DFT results

CdZn₄Se₃Te₂ in Cm was studied in r2SCAN+rVV10, where its calculated lowest direct bandgap equals 1.264 eV.
GeSi₅ in P3m1 (under uniaxial strain of -2.4% in the [112̄0] direction) was studied in PBEsol, where its strain-induced change in total energy equals 6.196 meV per atom and its σ (uniaxial, tension positive) equals -3.802 GPa.
Within HSEsol, MnP-type NiSi in Pnma is found to have a DOS near EF (about ±0.2 eV) of 0.185 states/eV per atom.
Ca₄MgTe₅ in R3̄m (at 3 gigapascals) was studied in r2SCAN, where its mean atomic volume equals 29.4 Å3/atom.
Within HSEsol, Ti₅Fe₄Au in P4/mmm is found to have a calculated energy gap of 0.00 eV.
Sc2SnSb in Cmcm was studied in PBEsol, where its K0 equals 73 GPa.
Within r2SCAN, delafossite copper(I) gallium oxide in R3̄m (under uniaxial strain of +1.5% in the [112̄0] direction) is found to have a strain-induced change in total energy of 1.549 meV per atom and a σ (uniaxial, tension positive) of 3.144 GPa.
Within PBEsol, CoPt2Ni8 in C2/m (-1% biaxial strain in the (010) plane) is found to have a total magnetic moment per atom of 0.68 Bohr magnetons per atom.